Calculated properties

With HSE06 ΔSCF, we obtain for a Ge atom (bonded to 3 Si at 2.40 to 2.47 Å; 2.1 Å from the defect's centre; 2.0 Å into the Si0.5Ge0.5 from the interface) at a Si vacancy (charge -1; spin moment 1 μB; 0.7 Å into the Si0.5Ge0.5 from the interface) in a stack of pseudomorphic Si0.5Ge0.5/Si(001) (remark: atoms' shifts narrowly missed their lab check; one small model of the interface; the mean of any spin-split line; includes a move of the unpaired electrons, which photoemission may not show) a core-level Ge 2p binding-energy shift (relative to the mean line inside the Si0.5Ge0.5 without the defect) of -0.82 eV.

Calculations on a nearest-neighbor Si_Ge–Li_i pair in germanium (at the measured lattice, charge +1, atom: Ge with 3 Ge at 2.44 to 2.50 Å, 1 Si at 2.45 Å and 1 Li at 2.53 Å, 2.4 Å from the defect) with r2SCAN ΔSCF (remark: such values missed their lab check; one k-point can split like atoms by about 0.3 eV) yield a core-level Ge 2p binding-energy shift (relative to the perfect crystal) of 0.35 eV, an initial-state part of the Ge 2p shift (relative to the perfect crystal) of 0.36 eV and a final-state (screening) part of the Ge 2p shift (relative to the perfect crystal) of -0.01 eV.